Within SG4, BiAg6La6Sb5 [#36] (well-separated dopants) (remark: doubtful: it includes the strain energy of another functional's geometry) is found to have an interaction energy of the pair (negative for attraction) of -0.014 eV.
Y3Cu9ZnGa5 [C2/c] (far pair) was studied in hybrid DFT (HSE06) (remark: doubtful: it includes the strain energy of another functional's geometry), where its interaction energy of the pair (negative for attraction) equals 0.006 eV.